Simulation summary

Q: What does LDA give for RaMg<sub>2</sub>SeS<sub>2</sub> (Immm)?
A: The m<sub>e</sub>* is 0.40 m₀.

Task: estimate the LDA result for RhPdZnAl (P4mm).
Answer: lowest zone-center optical phonon frequency (negative if imaginary) 128.8 cm^-1

Q: What does HSE06 give for Ti3MoSi2 (P4/mmm)?
A: The mean density of states in a window of roughly ±0.2 eV centred on E<sub>F</sub> is 0.352 states/eV per atom.

Q: What does WC give for HfNb<sub>4</sub> (C2/m)?
A: The mean density of states in a window of roughly ±0.2 eV centred on E<sub>F</sub> is 1.471 states/eV per atom.

Q: What does GFN1-xTB (tight binding) give for B4N3P (Cm) (-1% biaxial strain in the (001) plane)?
A: The V/N is 7 A^3/atom.

Q: What does r2SCAN+D3(BJ) give for SiSbH (R3m) (remark: doubtful: two programs disagree under rev-vdW-DF2)?
A: The hole effective mass (harmonic mean over directions) is 0.255 m₀.

Task: estimate the PBEsol result for Fe<sub>4</sub>AlGaB<sub>4</sub> (C2/m) (remark: doubtful: it relaxed to a cell whose proportions differ from the given one's by over 8%).
Answer: total magnetic moment per atom 0.5 Bohr magnetons per atom

Q: What does HSE06 give for Sc<sub>2</sub>S (P-3m1) (on the lattice of Sc2Se)?
A: The mean density of states in a window of roughly ±0.2 eV centred on E<sub>F</sub> is 0.849 states/eV per atom and the Fermi velocity averaged over the Fermi surface is 3.207 10⁵ m/s.

Task: estimate the HSEsol result for SrYAuS3 (Cmcm).
Answer: computed minimum direct band gap 2.487 eV

Q: What does r2SCAN give for Ca2InSbO6 (C2/m) (-0.8% biaxial strain in the (100) plane)?
A: The largest O–ligand distance in the first coordination shell is 2.416 Å and the relative change in the (100) interplanar spacing is 0.669 %.

Q: What does SCAN give for BaAs<sub>2</sub>P (C2/m) (remark: doubtful: it includes the strain energy of another functional's geometry)?
A: The ΔE<sub>f</sub> is -0.8 eV atom⁻¹.

Q: What does PET-MAD-S 1.6 (machine-learned potential) give for SrWF<sub>6</sub> (P312)?
A: The ΔE<sub>f</sub> is -3.1 eV atom⁻¹.

Task: estimate the PBEsol result for AgBeAs (P6<sub>3</sub>/mmc).
Answer: V/N 16 A^3/atom

Q: What does HSE06 give for Ti2VC2Si (P63mc)?
A: The computed E<sub>gap</sub> is 0.0 eV.

Task: estimate the HSE06 result for MgBeGe<sub>2</sub>As<sub>4</sub> (I-4).
Answer: ΔE<sub>f</sub> -0.3 eV atom⁻¹

Task: estimate the rigid-ion Morse (force field) result for Li2BaSnO4 (I-42m).
Answer: bulk modulus 69 GPa